| formula | space group | system | theory | result |
|---|---|---|---|---|
| LaPt<sub>2</sub>GeSn | Pmm2 | -3% uniaxial strain along [001] | DFT-PBEsol | longest Ge bond length in the first coordination shell 2.601 Å |
| ordered Ge<sub>0.5</sub>Si<sub>0.5</sub>O<sub>2</sub> | C222<sub>1</sub> | +1% uniaxial strain along [001] | DFT-PBEsol | longest Ge bond length in the first coordination shell 1.761 Å; average Poisson strain -0.075 % |
| NaGe<sub>2</sub>N<sub>3</sub> | Cmc2<sub>1</sub> | -1.5% uniaxial strain along [010] | DFT-PBE | longest Ge bond length in the first coordination shell 1.894 Å; average Poisson strain 0.372 % |
| ordered Sn<sub>0.75</sub>Ge<sub>0.25</sub>O<sub>2</sub> | C2/m | +2% biaxial strain in the (001) plane | DFT-PBEsol | longest Ge bond length in the first coordination shell 1.943 Å; strain perpendicular to the (001) plane -2.450 % |